Relaxed structures from a DFT study of interstitial O at the threading edge (a-type) dislocation in AlN (P63mc)

They can include metastable forms and reference structures, such as a clean host or a free molecule. Learned potentials proposed many of the starting structures, and made any amorphous part.

The defect in the dipole's cell (Al340N340O, charge -2), relaxed in r2SCAN:
681
Lattice="26.4386 0 -0.0002 1.6211 26.9622 -0.0001 0 0 9.9566" pbc="T T T"
Al 23.639 18.839 0
Al 2.9 19.494 0.002
Al 24.359 21.806 0.01
Al 27.518 22.083 0.017
N 8.993 9.055 1.826
N 22.225 16.184 1.81
N 23.598 18.947 1.831
N 18.056 19.383 1.832
N 20.002 21.974 1.821
N 22.173 0.135 1.897
N 18.899 0.186 1.893
N 25.477 0.241 1.9
N 2.368 0.42 1.9
N 15.562 0.388 1.893
N 5.685 0.594 1.9
N 12.251 0.578 1.896
N 8.969 0.67 1.899
N 20.558 2.812 1.894
N 23.791 2.816 1.896
N 0.626 2.921 1.899
N 17.31 2.901 1.896
N 3.945 3.095 1.901
N 14.001 3.089 1.898
N 7.303 3.304 1.903
N 10.65 3.305 1.902
N 19.002 5.513 1.893
N 22.18 5.468 1.892
N 25.366 5.505 1.896
N 2.154 5.63 1.901
N 15.795 5.64 1.899
N 5.449 5.849 1.909
N 12.508 5.865 1.908
N 8.981 6.247 1.936
N 20.661 8.179 1.883
N 23.724 8.167 1.885
N 17.62 8.285 1.883
N 26.779 8.254 1.888
N 3.343 8.441 1.886
N 14.635 8.473 1.882
N 6.221 8.733 1.862
N 11.766 8.755 1.86
N 22.2 10.868 1.873
N 25.189 10.913 1.878
N 19.221 10.954 1.872
N 1.699 11.093 1.884
N 16.286 11.151 1.876
N 4.601 11.351 1.879
N 13.384 11.382 1.872
N 7.495 11.608 1.864
N 10.488 11.617 1.862
N 20.732 13.603 1.855
N 23.689 13.562 1.861
N 26.612 13.744 1.88
N 17.828 13.836 1.868
N 3.074 14.002 1.884
N 14.912 14.047 1.871
N 5.999 14.22 1.878
N 11.985 14.238 1.871
N 8.991 14.3 1.874
N 25.11 16.366 1.873
N 19.365 16.512 1.853
N 1.55 16.66 1.885
N 16.441 16.723 1.861
N 4.49 16.863 1.885
N 13.493 16.891 1.871
N 7.482 16.97 1.882
N 10.498 16.979 1.877
N 21.019 19.174 1.851
N 26.382 19.303 1.88
N 2.898 19.5 1.89
N 15.075 19.542 1.867
N 5.923 19.621 1.888
N 12.043 19.643 1.878
N 8.983 19.67 1.884
N 24.114 21.764 1.888
N 27.44 22.044 1.923
N 16.846 22.139 1.869
N 4.208 22.209 1.9
N 7.385 22.307 1.893
N 10.544 22.329 1.888
N 13.694 22.27 1.881
N 22.145 24.395 1.888
N 25.522 24.506 1.902
N 2.43 24.719 1.901
N 18.722 24.666 1.88
N 15.431 24.839 1.886
N 5.715 24.881 1.898
N 8.96 24.97 1.895
N 12.186 24.956 1.891
Al 22.216 17.907 2.429
Al 19.478 18.354 2.419
Al 22.617 20.475 2.394
Al 18.439 21.168 2.378
Al 20.35 23.652 2.406
Al 17.046 23.91 2.447
Al 22.17 1.939 2.473
Al 18.921 1.988 2.47
Al 25.443 2.035 2.477
Al 2.316 2.206 2.48
Al 15.621 2.173 2.473
Al 5.653 2.392 2.479
Al 12.297 2.376 2.475
Al 8.977 2.479 2.477
Al 20.58 4.606 2.477
Al 23.777 4.611 2.478
Al 0.563 4.71 2.482
Al 17.375 4.696 2.477
Al 3.839 4.878 2.485
Al 14.114 4.874 2.481
Al 7.199 5.09 2.505
Al 10.76 5.093 2.502
Al 19.107 7.309 2.48
Al 22.188 7.263 2.48
Al 25.277 7.3 2.483
Al 1.91 7.419 2.488
Al 16.057 7.433 2.483
Al 4.913 7.612 2.491
Al 13.071 7.629 2.487
Al 7.743 7.919 2.495
Al 10.254 7.934 2.497
Al 20.687 9.973 2.477
Al 23.705 9.959 2.48
Al 26.713 10.048 2.485
Al 17.697 10.084 2.477
Al 3.232 10.239 2.486
Al 14.758 10.277 2.477
Al 6.133 10.509 2.481
Al 11.859 10.53 2.477
Al 8.995 10.754 2.478
Al 19.223 12.747 2.469
Al 22.199 12.652 2.47
Al 25.19 12.697 2.48
Al 1.692 12.89 2.485
Al 16.31 12.959 2.47
Al 4.599 13.142 2.483
Al 13.396 13.174 2.474
Al 7.513 13.359 2.484
Al 10.477 13.369 2.481
Al 23.698 15.329 2.468
Al 20.717 15.381 2.454
Al 26.621 15.534 2.486
Al 17.846 15.651 2.458
Al 3.074 15.8 2.484
Al 14.927 15.848 2.467
Al 6.01 15.996 2.486
Al 11.98 16.016 2.477
Al 8.994 16.071 2.482
Al 25.066 18.147 2.484
Al 1.471 18.461 2.486
Al 16.539 18.528 2.452
Al 4.438 18.65 2.487
Al 13.543 18.681 2.468
Al 7.464 18.752 2.482
Al 10.51 18.762 2.477
Al 25.871 21.039 2.481
Al 2.649 21.272 2.489
Al 15.252 21.329 2.453
Al 5.821 21.403 2.481
Al 12.111 21.429 2.469
Al 8.972 21.455 2.476
Al 23.853 23.561 2.457
Al 27.246 23.817 2.482
Al 4.107 23.99 2.479
Al 7.356 24.095 2.477
Al 10.572 24.118 2.472
Al 13.789 24.056 2.464
Al 22.144 26.22 2.459
Al 25.459 26.306 2.473
Al 18.81 26.431 2.46
Al 2.359 26.5 2.479
Al 15.497 26.625 2.466
Al 5.678 26.669 2.477
Al 8.961 26.766 2.475
Al 12.217 26.752 2.471
N 7.71 7.833 4.348
N 10.283 7.841 4.348
N 8.995 10.723 4.335
N 20.699 15.337 4.333
N 23.712 15.293 4.343
N 17.823 15.612 4.347
N 22.227 17.846 4.282
N 19.436 18.288 4.302
N 16.518 18.502 4.348
N 22.632 20.56 4.32
N 18.382 21.142 4.306
N 20.368 23.756 4.334
N 18.918 2.022 4.383
N 22.173 1.969 4.385
N 25.448 2.064 4.387
N 2.32 2.237 4.389
N 15.616 2.208 4.384
N 5.658 2.421 4.393
N 12.289 2.406 4.391
N 8.976 2.504 4.392
N 20.582 4.623 4.381
N 23.779 4.628 4.382
N 0.562 4.73 4.385
N 17.376 4.715 4.383
N 3.836 4.901 4.39
N 14.115 4.897 4.388
N 7.215 5.124 4.397
N 10.741 5.126 4.397
N 19.111 7.306 4.372
N 22.189 7.263 4.374
N 25.275 7.3 4.375
N 1.898 7.412 4.375
N 16.07 7.423 4.371
N 4.882 7.589 4.369
N 13.101 7.603 4.366
N 23.709 9.947 4.368
N 20.684 9.958 4.365
N 26.721 10.033 4.372
N 17.689 10.063 4.365
N 3.239 10.219 4.373
N 14.751 10.252 4.367
N 6.137 10.48 4.362
N 11.854 10.499 4.358
N 22.198 12.628 4.355
N 19.206 12.716 4.354
N 25.205 12.674 4.363
N 1.708 12.869 4.373
N 16.29 12.929 4.361
N 4.614 13.118 4.371
N 13.379 13.147 4.362
N 7.521 13.338 4.359
N 10.468 13.346 4.356
N 26.632 15.515 4.369
N 3.087 15.777 4.375
N 14.906 15.821 4.358
N 6.019 15.98 4.371
N 11.966 15.997 4.362
N 8.992 16.057 4.366
N 25.051 18.132 4.355
N 1.463 18.441 4.379
N 4.436 18.639 4.38
N 7.462 18.746 4.376
N 13.53 18.667 4.362
N 10.503 18.755 4.37
N 25.843 21.055 4.402
N 2.636 21.278 4.397
N 15.24 21.328 4.362
N 5.815 21.41 4.386
N 12.105 21.433 4.373
N 8.967 21.461 4.38
N 23.849 23.605 4.386
N 27.239 23.846 4.394
N 17.038 23.94 4.37
N 4.106 24.013 4.39
N 7.355 24.113 4.386
N 10.569 24.134 4.381
N 13.782 24.075 4.376
N 22.144 26.268 4.384
N 25.463 26.341 4.389
N 2.362 26.532 4.39
N 18.806 26.482 4.376
N 5.682 26.698 4.39
N 15.488 26.658 4.381
N 8.961 26.79 4.387
N 12.212 26.776 4.384
Al 5.436 5.857 4.945
Al 12.526 5.87 4.942
Al 8.99 6.301 4.865
Al 8.994 8.997 4.948
Al 19.36 16.5 4.938
Al 21.015 19.057 4.94
Al 18.089 19.368 4.944
Al 18.893 0.206 4.956
Al 22.165 0.152 4.958
Al 25.47 0.261 4.963
Al 2.363 0.443 4.967
Al 15.569 0.404 4.959
Al 5.685 0.614 4.965
Al 12.257 0.592 4.959
Al 8.972 0.683 4.961
Al 20.556 2.824 4.961
Al 23.789 2.831 4.963
Al 0.623 2.941 4.964
Al 17.31 2.917 4.959
Al 3.942 3.118 4.963
Al 14.006 3.107 4.959
Al 7.304 3.327 4.957
Al 10.653 3.324 4.955
Al 19.007 5.52 4.961
Al 22.179 5.476 4.964
Al 25.361 5.516 4.964
Al 2.142 5.641 4.962
Al 15.808 5.646 4.957
Al 20.661 8.178 4.965
Al 23.722 8.168 4.967
Al 17.624 8.278 4.965
Al 26.775 8.251 4.97
Al 3.336 8.43 4.971
Al 14.644 8.457 4.966
Al 6.225 8.7 4.962
Al 11.764 8.719 4.96
Al 19.214 10.945 4.963
Al 22.198 10.863 4.966
Al 25.192 10.907 4.971
Al 1.705 11.083 4.972
Al 16.28 11.136 4.962
Al 4.612 11.332 4.971
Al 13.375 11.361 4.964
Al 7.507 11.581 4.968
Al 10.48 11.59 4.966
Al 20.721 13.593 4.957
Al 23.69 13.555 4.967
Al 26.616 13.738 4.971
Al 17.818 13.823 4.953
Al 3.085 13.986 4.973
Al 14.903 14.031 4.96
Al 6.011 14.203 4.972
Al 11.976 14.222 4.966
Al 8.993 14.287 4.969
Al 22.214 16.176 4.956
Al 25.093 16.371 4.967
Al 1.547 16.647 4.976
Al 16.442 16.71 4.951
Al 4.49 16.849 4.977
Al 13.492 16.879 4.962
Al 7.483 16.961 4.973
Al 10.498 16.971 4.968
Al 23.513 18.962 4.968
Al 26.326 19.289 4.992
Al 2.868 19.488 4.983
Al 15.092 19.533 4.955
Al 5.912 19.616 4.977
Al 12.05 19.639 4.964
Al 8.982 19.668 4.971
Al 24.003 21.764 4.986
Al 27.382 22.045 4.972
Al 16.874 22.134 4.951
Al 19.875 22.071 4.97
Al 4.186 22.216 4.975
Al 7.38 22.315 4.97
Al 10.549 22.334 4.965
Al 13.712 22.272 4.958
Al 22.124 24.419 4.951
Al 25.494 24.519 4.964
Al 2.411 24.733 4.971
Al 18.735 24.683 4.962
Al 15.446 24.848 4.956
Al 5.709 24.897 4.969
Al 8.962 24.983 4.965
Al 12.194 24.966 4.96
N 20.934 19.075 6.743
N 19.879 22.042 6.731
N 6.221 8.733 6.84
N 11.766 8.755 6.838
N 8.993 9.055 6.804
N 7.494 11.608 6.842
N 10.488 11.617 6.84
N 20.73 13.601 6.835
N 23.688 13.565 6.842
N 17.822 13.827 6.844
N 14.91 14.045 6.849
N 11.983 14.238 6.85
N 22.219 16.188 6.813
N 25.101 16.38 6.84
N 19.342 16.49 6.825
N 16.432 16.719 6.839
N 13.489 16.891 6.849
N 23.555 19.002 6.823
N 18.037 19.382 6.822
N 15.064 19.542 6.842
N 16.835 22.132 6.843
N 22.17 0.137 6.875
N 18.897 0.191 6.873
N 25.477 0.243 6.877
N 2.367 0.419 6.877
N 15.56 0.393 6.871
N 5.684 0.594 6.878
N 12.25 0.578 6.874
N 8.968 0.67 6.878
N 20.558 2.813 6.872
N 23.791 2.816 6.875
N 0.627 2.921 6.877
N 17.309 2.903 6.874
N 3.944 3.095 6.879
N 14 3.091 6.876
N 7.303 3.304 6.881
N 10.65 3.305 6.88
N 19.002 5.514 6.871
N 22.18 5.469 6.871
N 25.366 5.506 6.874
N 2.154 5.63 6.88
N 15.795 5.64 6.877
N 5.449 5.85 6.887
N 12.508 5.866 6.886
N 8.981 6.247 6.914
N 20.661 8.18 6.861
N 23.724 8.168 6.864
N 17.62 8.284 6.862
N 26.779 8.255 6.866
N 3.343 8.442 6.864
N 14.635 8.472 6.86
N 22.2 10.868 6.851
N 25.188 10.914 6.857
N 19.22 10.953 6.851
N 1.698 11.095 6.861
N 16.285 11.148 6.854
N 4.601 11.351 6.857
N 13.383 11.381 6.851
N 26.608 13.749 6.855
N 3.073 14.003 6.862
N 5.998 14.22 6.856
N 8.991 14.3 6.852
N 1.548 16.662 6.865
N 4.487 16.863 6.863
N 7.481 16.97 6.86
N 10.496 16.979 6.855
N 26.366 19.307 6.873
N 2.89 19.498 6.867
N 5.919 19.62 6.866
N 12.038 19.643 6.855
N 8.98 19.67 6.862
N 24.067 21.792 6.892
N 27.417 22.039 6.867
N 4.202 22.208 6.872
N 7.382 22.307 6.87
N 10.542 22.329 6.865
N 13.69 22.27 6.856
N 22.134 24.399 6.877
N 25.52 24.512 6.881
N 2.427 24.715 6.877
N 18.715 24.684 6.863
N 15.429 24.84 6.862
N 5.714 24.879 6.875
N 8.959 24.97 6.873
N 12.185 24.957 6.869
Al 19.221 12.746 7.447
Al 22.198 12.654 7.449
Al 16.306 12.954 7.448
Al 23.699 15.336 7.448
Al 20.706 15.382 7.433
Al 17.832 15.637 7.438
Al 14.92 15.846 7.447
Al 22.189 17.943 7.39
Al 19.443 18.323 7.422
Al 16.52 18.525 7.434
Al 13.536 18.68 7.448
Al 18.419 21.156 7.43
Al 15.244 21.328 7.437
Al 12.108 21.43 7.447
Al 23.862 23.568 7.446
Al 20.343 23.656 7.434
Al 17.042 23.907 7.429
Al 10.571 24.118 7.45
Al 13.787 24.056 7.442
Al 22.14 26.223 7.445
Al 25.461 26.31 7.447
Al 15.496 26.626 7.445
Al 12.217 26.752 7.449
Al 22.169 1.94 7.452
Al 18.921 1.991 7.451
Al 25.444 2.036 7.455
Al 2.316 2.206 7.457
Al 15.62 2.175 7.453
Al 5.653 2.392 7.457
Al 12.297 2.376 7.454
Al 8.977 2.479 7.455
Al 20.58 4.607 7.455
Al 23.777 4.611 7.457
Al 0.563 4.711 7.46
Al 17.374 4.697 7.456
Al 3.839 4.878 7.463
Al 14.113 4.875 7.46
Al 7.199 5.09 7.482
Al 10.76 5.093 7.48
Al 19.107 7.31 7.458
Al 22.188 7.263 7.459
Al 25.277 7.3 7.462
Al 1.91 7.42 7.466
Al 16.056 7.433 7.461
Al 4.912 7.613 7.469
Al 13.071 7.629 7.465
Al 7.743 7.919 7.473
Al 10.253 7.934 7.475
Al 20.687 9.973 7.455
Al 23.705 9.96 7.458
Al 26.712 10.049 7.463
Al 17.696 10.083 7.455
Al 3.231 10.24 7.463
Al 14.757 10.275 7.456
Al 6.132 10.509 7.459
Al 11.859 10.53 7.456
Al 8.994 10.754 7.456
Al 25.19 12.7 7.458
Al 1.689 12.893 7.461
Al 4.598 13.142 7.462
Al 13.394 13.173 7.453
Al 7.512 13.359 7.462
Al 10.476 13.369 7.459
Al 26.612 15.541 7.458
Al 3.072 15.8 7.465
Al 6.009 15.997 7.464
Al 11.977 16.015 7.456
Al 8.992 16.071 7.461
Al 25.028 18.164 7.46
Al 1.462 18.461 7.468
Al 4.433 18.65 7.464
Al 7.462 18.752 7.46
Al 10.507 18.762 7.455
Al 25.851 21.051 7.472
Al 2.638 21.275 7.452
Al 5.817 21.403 7.455
Al 8.97 21.455 7.453
Al 27.244 23.809 7.452
Al 4.105 23.989 7.454
Al 7.355 24.094 7.453
Al 18.806 26.44 7.452
Al 2.358 26.499 7.453
Al 5.678 26.669 7.454
Al 8.961 26.766 7.453
Al 22.613 20.543 7.752
N 21.3 20.802 9.131
O 23.729 20.388 9.192
N 16.07 7.422 9.349
N 4.883 7.589 9.347
N 13.101 7.602 9.344
N 7.711 7.833 9.326
N 10.283 7.84 9.326
N 23.708 9.947 9.346
N 20.685 9.959 9.343
N 26.72 10.032 9.35
N 17.69 10.063 9.344
N 14.75 10.25 9.345
N 6.138 10.48 9.34
N 11.854 10.498 9.336
N 8.995 10.723 9.313
N 22.199 12.631 9.333
N 19.209 12.719 9.333
N 25.204 12.675 9.342
N 1.716 12.858 9.349
N 16.289 12.924 9.339
N 4.617 13.116 9.349
N 13.378 13.146 9.341
N 7.523 13.337 9.337
N 10.468 13.346 9.335
N 23.713 15.306 9.323
N 20.703 15.35 9.31
N 26.66 15.483 9.343
N 17.814 15.598 9.329
N 14.903 15.818 9.337
N 6.024 15.978 9.349
N 11.966 15.996 9.341
N 8.993 16.056 9.344
N 22.22 17.934 9.271
N 25.157 18.05 9.331
N 19.404 18.25 9.313
N 16.497 18.496 9.325
N 13.523 18.667 9.341
N 10.504 18.754 9.348
N 18.326 21.158 9.33
N 15.22 21.332 9.344
N 20.359 23.754 9.343
N 17.025 23.947 9.346
N 18.919 2.016 9.363
N 22.174 1.968 9.364
N 25.45 2.069 9.365
N 2.323 2.243 9.367
N 15.617 2.205 9.364
N 5.659 2.423 9.371
N 12.289 2.407 9.369
N 8.976 2.505 9.371
N 20.582 4.622 9.36
N 23.779 4.628 9.361
N 0.563 4.732 9.363
N 17.377 4.713 9.361
N 3.837 4.903 9.368
N 14.115 4.896 9.367
N 7.216 5.125 9.375
N 10.741 5.127 9.375
N 19.111 7.306 9.351
N 22.189 7.263 9.352
N 25.275 7.3 9.354
N 1.898 7.413 9.353
N 3.241 10.216 9.351
N 3.098 15.773 9.353
N 1.511 18.436 9.355
N 4.456 18.637 9.357
N 7.469 18.745 9.353
N 26.096 21.105 9.385
N 2.708 21.287 9.367
N 5.837 21.411 9.362
N 12.1 21.434 9.352
N 8.972 21.462 9.357
N 23.914 23.594 9.377
N 27.279 23.87 9.373
N 4.12 24.021 9.368
N 7.36 24.116 9.364
N 10.569 24.136 9.359
N 13.778 24.078 9.354
N 22.154 26.257 9.365
N 25.474 26.354 9.365
N 2.372 26.547 9.366
N 18.804 26.474 9.363
N 5.686 26.703 9.367
N 15.486 26.661 9.36
N 8.963 26.792 9.365
N 12.211 26.778 9.363
Al 8.99 6.301 9.843
Al 22.168 0.15 9.936
Al 18.894 0.193 9.932
Al 25.478 0.269 9.941
Al 15.571 0.398 9.937
Al 2.369 0.451 9.945
Al 5.687 0.617 9.943
Al 12.257 0.593 9.937
Al 8.973 0.685 9.94
Al 20.556 2.821 9.939
Al 23.789 2.832 9.941
Al 0.625 2.944 9.943
Al 17.311 2.914 9.937
Al 3.943 3.121 9.942
Al 14.007 3.105 9.938
Al 7.305 3.329 9.935
Al 10.653 3.325 9.933
Al 19.007 5.519 9.94
Al 22.179 5.476 9.942
Al 25.361 5.516 9.942
Al 2.143 5.642 9.94
Al 15.808 5.646 9.935
Al 5.437 5.858 9.923
Al 12.526 5.869 9.92
Al 20.661 8.178 9.943
Al 23.722 8.168 9.946
Al 17.625 8.278 9.943
Al 26.775 8.251 9.948
Al 3.337 8.428 9.95
Al 14.644 8.456 9.944
Al 6.225 8.7 9.94
Al 11.764 8.718 9.938
Al 8.994 8.997 9.926
Al 19.215 10.947 9.941
Al 22.198 10.865 9.944
Al 25.192 10.907 9.949
Al 16.279 11.133 9.941
Al 4.613 11.331 9.949
Al 13.376 11.36 9.942
Al 7.507 11.581 9.946
Al 10.48 11.59 9.944
Al 20.725 13.603 9.934
Al 23.688 13.562 9.943
Al 17.815 13.817 9.934
Al 3.087 13.983 9.95
Al 14.903 14.029 9.938
Al 11.976 14.221 9.944
Al 8.994 14.286 9.947
Al 22.212 16.222 9.907
Al 19.348 16.492 9.92
Al 1.557 16.644 9.949
Al 16.439 16.709 9.928
Al 13.492 16.88 9.94
Al 10.498 16.971 9.946
Al 20.946 19.18 9.889
Al 26.386 19.298 9.945
Al 18.067 19.377 9.904
Al 15.084 19.537 9.933
Al 12.048 19.64 9.943
Al 8.985 19.669 9.949
Al 20.104 21.894 9.901
Al 16.868 22.14 9.925
Al 7.39 22.318 9.949
Al 10.55 22.336 9.944
Al 13.705 22.275 9.937
Al 22.124 24.389 9.922
Al 25.531 24.545 9.941
Al 18.75 24.646 9.928
Al 2.434 24.756 9.949
Al 15.445 24.85 9.932
Al 5.717 24.904 9.947
Al 8.964 24.986 9.944
Al 12.193 24.969 9.939
Al 1.708 11.077 9.951
Al 26.627 13.72 9.951
Al 6.012 14.202 9.95
Al 25.133 16.325 9.952
Al 4.497 16.849 9.954
Al 7.487 16.961 9.951
Al 5.924 19.618 9.954
Al 4.225 22.225 9.955
